Computed values

| formula | space group | theory | theoretical bandgap [eV] |
|---|---|---|---|
| Cu13O7 | C2/c, no. 15 | r²SCAN+U+rVV10 | 0.00 |
| Sc2SiO5 | C2/c, no. 15 | HSE06 hybrid DFT | 6.51 |